Computed values

LDA run on LiGaSSe (Pmn21), As substitutional on Se (As_Se), 25% As substitution (remark: doubtful) finished: total spin moment ms of the cell = 0.500 μ_B, largest local magnetic moment (spin contribution) = 0.127 μ_B
PBEsol run on CuNiS2 (P3m1), Zn substitutional on Ni (Zn_Ni) (site 3 of 3), 1 out of 9 finished: energy of substitution = -0.25 eV
MACE-MPA-0 (machine-learned potential) run on InGaAl3P2As3 (Cm) finished: polycrystalline longitudinal sound velocity = 5.649 km s⁻¹, transverse sound velocity vt of the polycrystalline aggregate = 2.989 km s⁻¹, Debye temperature (elastic) = 347.8 K
PBEsol+D3(BJ) run on GaAlNAs (P3m1) (remark: doubtful: it includes the strain energy of another functional's geometry) finished: heat of formation = -0.39 eV per atom
PBEsol run on K2Na4MnCl8 (I4/mmm) (remark: doubtful) finished: average electron effective mass = 7.82 m_e
PBE+D3(BJ) run on lithium chloride (LiCl) (P63mc), (11-20) surface plane, 5.9 Å slab finished: valence band maximum below the vacuum level = 7.43 eV
rSCAN run on InGaN2, (010)-oriented film, thickness: approx. 12 Å, indexing: ordered cell, substitution: Sc for outermost In finished: E_vac − E_CBM = 2.39 eV
rSCAN run on C40 NbSi2 (P6222), (0001) surface, 10.9 Å film (remark: doubtful: it includes the strain energy of another functional's geometry) finished: E_surf = 2.37 J/m2
PBEsol run on CoNiB(010) slab (Ima2), 7.4 Å slab finished: near-Fermi-level density of states (DOS, window half-width ≈ 0.2 eV) = 0.974 states/eV per atom, spin polarisation near the Fermi level = -19.47 %, largest local magnetic moment (spin contribution) = 1.223 μ_B
PBE run on LuGaO3 (R3c) finished: cell volume per atom = 11.8 A^3/atom
PBE+D3(BJ) run on WMoSe4 (P-6m2), neutral Se antisite on the Mo site (Se_Mo), 24-atom supercell, elemental reference states finished: E_form = 5.09 eV
PBEsol run on Cd3ZnSSe3(010) slab (Cm), 4.2 Å slab finished: valence band maximum below the vacuum level = 5.98 eV